When monoclinic Cr$_2$Na$_2$PaS$_6$ [C2/m] is calculated with r2SCAN, the resistivity times mean free path along worst axis is 829 ×10⁻¹⁶ Ω m² and the spin polarisation of current is 100 %. When Pd4Zn [R-3m] is calculated with r2SCAN, the elastic constant (C11) is 255 GPa, the elastic constant (C12) is 125 GPa, the elastic constant (C13) is 121 GPa, the elastic constant (C33) is 299 GPa, the elastic constant (C44) is 52.5 GPa and the elastic constant (C14) is -25.3 GPa. When tetragonal NSc$_4$Si$_2$ [I4/mmm] is calculated with r2SCAN, the magnetisation is 0.062 T and the spin polarisation at Fermi level is 49 %. When tetragonal B$_4$Pr [P4/mbm] is calculated with r2SCAN, the absorption of a small sphere in water (400 to 700 nm) is 19 μm²/μm³ and the absorption of a small sphere in water (700 to 1350 nm) is 9.0 μm²/μm³.